orthorhombic Ba<sub>2</sub>SiO<sub>4</sub> by HSE06 => calculated least direct gap 6.42 eV, calculated band gap with spin-orbit coupling 6.43 eV